At the VASP (PBEsol) level, WS2, doped with 10^20.7 cm⁻³ Nb, grown at 800 °C with anion share 0.6 shows a log10 of the holes per cm³ of 20.70, an acceptor level of 0.110 eV, a log10 of the solubility per cm³ of 20.62 and a supersaturation of 0.0559 eV.
At the RPBE level, NiRh2Te6(0001) (P-31m, trigonal) shows an adsorption energy of CH3 by RPBE of 1.19 eV.
According to r2SCAN meta-GGA, BaAg2Ge2(101) (I4/mmm, tetragonal) has a surface energy of 0.79 J/m2.
According to r2SCAN meta-GGA, Ac2BiTe (Fd-3m, cubic) has a calculated band gap of 0.00 eV.